Q: What does DFT-HSE06 give for TlCu9MgMnSb4S13 in C2?
A: The formation energy per atom is -0.45 eV atom⁻¹.

Q: What does DFT-r2SCAN give for CaBe2N2 in P4/mbm?
A: The formation energy per atom is -1.23 eV atom⁻¹.